Simulation summary

DFT (r2SCAN) gives Nb3PbC [Cmcm] a mean density of states in a window of roughly ±0.2 eV centred on E_F of 0.557 states/eV per atom.

r2SCAN+D3(BJ) gives Zn7Cu [Fmmm] (-3% biaxial strain in the (010) plane) (remark: doubtful: the k-mesh, or the interpolation on it, may be too coarse) a mean density of states in a window of roughly ±0.2 eV centred on E_F of 0.272 states/eV per atom.

DFT (PBEsol) predicts that Cr2N [P4_2/mnm] has a mean density of states in a window of roughly ±0.2 eV centred on E_F of 1.192 states/eV per atom and an energy relative to the P-31m phase of 73.93 meV atom⁻¹.

DFT (r2SCAN) predicts that MnFeSi2 [P21] has a mean density of states in a window of roughly ±0.2 eV centred on E_F of 0.513 states/eV per atom, an electron spin polarization in an energy window around E_F of -66.58 % and a maximum site-projected spin moment of 2.106 μ_B.

r2SCAN+SOC gives Sc4ZrAg [P4/mmm] (+1.6% biaxial strain in the (001) plane) a mean density of states in a window of roughly ±0.2 eV centred on E_F of 1.381 states/eV per atom.

DFT (PBEsol) predicts that W8Pt [I4/mmm] has a mean density of states in a window of roughly ±0.2 eV centred on E_F of 0.812 states/eV per atom.

hybrid DFT (HSE06) gives NiAs-type NbS a mean density of states in a window of roughly ±0.2 eV centred on E_F of 0.531 states/eV per atom and a Fermi-surface average of v_F of 6.710 10⁵ m/s.

LDA (VWN) predicts that VWTa2C4 [R-3m] has a mean density of states in a window of roughly ±0.2 eV centred on E_F of 0.370 states/eV per atom.

WC gives TiTaMo4 [F-43m] a mean density of states in a window of roughly ±0.2 eV centred on E_F of 0.733 states/eV per atom.

DFT (r2SCAN) gives HfPdAuAl [F-43m] a mean density of states in a window of roughly ±0.2 eV centred on E_F of 0.413 states/eV per atom, a Fermi-surface average of v_F of 6.389 10⁵ m/s, a Hill shear modulus of 16.16 GPa, a Young's modulus (Voigt–Reuss–Hill average) of 46.95 GPa, an elastic stiffness c11 of 175.3 GPa and an elastic stiffness c12 of 158.8 GPa.

DFT (PBEsol) gives beta-Nb2C [P-31m] (at a pressure of 9 GPa) a mean density of states in a window of roughly ±0.2 eV centred on E_F of 0.430 states/eV per atom.

vdW-DF-cx predicts that Hf4Mo [Fmmm] has a mean density of states in a window of roughly ±0.2 eV centred on E_F of 1.429 states/eV per atom.

BEEF-vdW gives Zr4NiGaN2 [P-6m2] (in the Ti4NiGaN2 lattice) a mean density of states in a window of roughly ±0.2 eV centred on E_F of 0.571 states/eV per atom.

DFT (r2SCAN) gives Fe7Ir [P4/mmm] a mean density of states in a window of roughly ±0.2 eV centred on E_F of 0.546 states/eV per atom, an electron spin polarization in an energy window around E_F of -28.57 % and a maximum site-projected spin moment of 2.748 μ_B.

WC gives W2NiPt [Pmmm] a mean density of states in a window of roughly ±0.2 eV centred on E_F of 0.727 states/eV per atom and a Fermi-surface average of v_F of 3.726 10⁵ m/s.

hybrid DFT (HSE06) predicts that CaCoSb2 [P4/nmm] (at a pressure of 8 GPa) has a mean density of states in a window of roughly ±0.2 eV centred on E_F of 0.251 states/eV per atom, an electron spin polarization in an energy window around E_F of 29.15 % and a maximum site-projected spin moment of 1.752 μ_B.

SCAN+rVV10 predicts that W2Ru [I4/mmm] has a mean density of states in a window of roughly ±0.2 eV centred on E_F of 0.990 states/eV per atom and a Fermi-surface average of v_F of 4.550 10⁵ m/s.

PBEsol+SOC predicts that FeB [P-6m2] has a mean density of states in a window of roughly ±0.2 eV centred on E_F of 0.449 states/eV per atom.

hybrid DFT (HSE06) predicts that ordered Ta0.5Nb0.5Sn2 [I422] (under biaxial strain of +4.5% in the (110) plane, other dimensions fixed) has a mean density of states in a window of roughly ±0.2 eV centred on E_F of 0.477 states/eV per atom, a total energy per atom referenced to zero strain of 64.00 meV atom⁻¹ and an average of the two in-plane principal stresses (tension taken as positive) of 8.970 GPa.

DFT (r2SCAN) gives SrTiH4 [R-3m] (at a pressure of 6 GPa) a mean density of states in a window of roughly ±0.2 eV centred on E_F of 0.303 states/eV per atom.

hybrid DFT (HSE06) gives FeCoPd6 [P4/mmm] (at a pressure of 7.5 GPa) a mean density of states in a window of roughly ±0.2 eV centred on E_F of 0.455 states/eV per atom, an electron spin polarization in an energy window around E_F of -57.41 % and a maximum site-projected spin moment of 3.741 μ_B.

LAK predicts that PdAuAl2 [P-3m1] has a mean density of states in a window of roughly ±0.2 eV centred on E_F of 0.393 states/eV per atom and a Fermi-surface average of v_F of 9.171 10⁵ m/s.

hybrid DFT (HSE06) gives PuRhGa [P-62m] (remark: not the ground state) a mean density of states in a window of roughly ±0.2 eV centred on E_F of 0.590 states/eV per atom, an electron spin polarization in an energy window around E_F of 16.41 % and a maximum site-projected spin moment of 4.825 μ_B.

DFT (PBEsol) predicts that Ca2CoAlO6 [C2/m] (in the Ca2IrAlO6 lattice) has a mean density of states in a window of roughly ±0.2 eV centred on E_F of 0.491 states/eV per atom, an electron spin polarization in an energy window around E_F of -97.08 % and a maximum site-projected spin moment of 1.126 μ_B.

vdW-DF-cx gives MoAu5 [P-62m] ((0001) plane strained biaxially by +2%) a mean density of states in a window of roughly ±0.2 eV centred on E_F of 0.624 states/eV per atom, an electron spin polarization in an energy window around E_F of 14.45 % and a maximum site-projected spin moment of 0.692 μ_B.

SOGGA11 gives γ''-NbNi3 [I4/mmm] a mean density of states in a window of roughly ±0.2 eV centred on E_F of 0.485 states/eV per atom and a Fermi-surface average of v_F of 3.610 10⁵ m/s.

BEEF-vdW predicts that Sc2Co3Sn2 [R3m] (in the Ti2Co3Sn2 lattice) has a mean density of states in a window of roughly ±0.2 eV centred on E_F of 0.652 states/eV per atom.

hybrid DFT (HSE06) gives LaSn [Cmcm] (under +4.5% shear between [100] and [010]) a mean density of states in a window of roughly ±0.2 eV centred on E_F of 0.595 states/eV per atom and a Fermi-surface average of v_F of 4.179 10⁵ m/s.

WC predicts that MoGaO2 [R-3m] has a mean density of states in a window of roughly ±0.2 eV centred on E_F of 0.371 states/eV per atom and a Fermi-surface average of v_F of 6.049 10⁵ m/s.

rMS-RPBEl gives NiZn3 [I4/mmm] (in the NiAu3 lattice) (remark: doubtful: the average over energy may be far from the value at the Fermi level itself, and can even change the other way) a mean density of states in a window of roughly ±0.2 eV centred on E_F of 0.407 states/eV per atom.

DFT (r2SCAN) predicts that Ag3InSn3Bi [Pmm2] (at 4.5 GPa) has a mean density of states in a window of roughly ±0.2 eV centred on E_F of 0.332 states/eV per atom.

r2SCAN+rVV10 predicts that Ni5LiP [P4/mmm] (uniaxially strained by +1.5% along [110]) has a mean density of states in a window of roughly ±0.2 eV centred on E_F of 0.831 states/eV per atom, an electron spin polarization in an energy window around E_F of -58.86 %, a maximum site-projected spin moment of 0.506 μ_B, a total energy per atom referenced to zero strain of 1.496 meV atom⁻¹ and a uniaxial stress σ (positive in tension) of 2.862 GPa.